compound, space group, system, theory, remark, result
diamond cubic Si, Fd-3m, "H at an interstitial site complexed with an Au substitutional (H_i–Au_Si), charge +1, C1 symmetry", RPBE at r²SCAN's lattice, -, "bond length H-Si (at the defect, 64-site cell, one k-point) 1.669 Å"
O vacancy with added Cl near the amorphous HfO2/amorphous In2O3 interface, -, 2.4 Å into the amorphous In2O3 from interface 1, HISS, one site in one model; shallow levels aren't counted; includes a wider rearrangement of the stack, stable charge with the Fermi level at the VBM of amorphous In2O3 3 e; stable charge with the Fermi level at the CBM of amorphous In2O3 1 e
amorphous In-Ga oxide (In:Ga = 1:5), -, "O atom (neighbours Ga at 1.87 Å (which has 4 O), Ga at 1.90 Å (5 O), Ga at 1.93 Å (4 O); 2.35 Å from the defect) at interstitial H (charge -1; as H on metal; nearest metals Ga at 1.7 Å, Ga at 1.8 Å, Ga at 2.3 Å, Ga at 2.8 Å and In at 3.3 Å)", r2SCAN meta-GGA, such values missed their lab check; a learned potential made the glass; usually not the lowest form at this charge, quadrupole coupling C_Q of ¹⁷O 5.36 MHz; field-gradient asymmetry η 0.50
reaction Ni(iPr-dad)2(g) + 6 Al(CH3)2Cl(g) → NiAl3(s) + 3 Al(CH3)Cl2(g) + 6 CH3CCH(g) + 3/2 C2H2(g) + 4 HCN(g) + 14 H2(g), -, "iPr-dad: 1,4-diisopropyl-1,4-diazabutadiene", RPBE//rev-vdW-DF2, "this method missed its lab check, putting depositions too far uphill", electronic reaction energy 22.56 eV; reaction free energy with each gas at 1 bar (200 °C) 5.32 eV; reaction free energy with each gas at 1 bar (300 °C) 2.43 eV; reaction free energy with each gas at 1 bar (400 °C) -0.47 eV